Hf2TiV6Mn3 (Immm) / PET-OMat-S (machine-learned potential) / polycrystalline transverse sound velocity: 2.688 km s⁻¹ / Debye temperature derived from elastic moduli: 370.3 K
Cu3ZnO4 (Pm-3m) / rVV10 / polycrystalline transverse sound velocity: 2.442 km s⁻¹ / Debye temperature derived from elastic moduli: 383.3 K
MoMnTa8 (P-1) / PET-OMat-S (machine-learned potential) / polycrystalline transverse sound velocity: 1.886 km s⁻¹ / Debye temperature derived from elastic moduli: 244.9 K
ordered Si0.5Ge0.5N (Pmn2_1) / PET-OMat-S (machine-learned potential) / polycrystalline transverse sound velocity: 4.253 km s⁻¹ / Debye temperature derived from elastic moduli: 583.6 K
La2Bi2O4SeS (Pm) / GGA-PBEsol / polycrystalline transverse sound velocity: 1.753 km s⁻¹ / Debye temperature derived from elastic moduli: 216.2 K
CdCuAgGeSe2S2 (C2) / PET-OMAD-S+D3(BJ) (machine-learned potential) / polycrystalline transverse sound velocity: 1.767 km s⁻¹ / Debye temperature derived from elastic moduli: 213.4 K
Ag6N2O6SeS (R3) / PBE0+SOC / polycrystalline transverse sound velocity: 1.375 km s⁻¹ / Debye temperature derived from elastic moduli: 185.2 K
AlMo6Ge (Pm-3) / r²SCAN / polycrystalline transverse sound velocity: 3.770 km s⁻¹ / Debye temperature derived from elastic moduli: 505.4 K
Al3Fe2Mn (P4/mmm) / GGA-PBEsol / polycrystalline transverse sound velocity: 4.151 km s⁻¹ / Debye temperature derived from elastic moduli: 602.6 K
Th4SiGe3Se4 (C2/m) / GGA-PBEsol / polycrystalline transverse sound velocity: 2.507 km s⁻¹ / Debye temperature derived from elastic moduli: 291.1 K
Al4P3N (Pm-3m) / GGA-PBEsol / polycrystalline transverse sound velocity: 4.816 km s⁻¹ / Debye temperature derived from elastic moduli: 656.9 K
Ba2La2TeS3 (Cm) / PET-OMAD-S (machine-learned potential) / polycrystalline transverse sound velocity: 2.143 km s⁻¹ / Debye temperature derived from elastic moduli: 230.7 K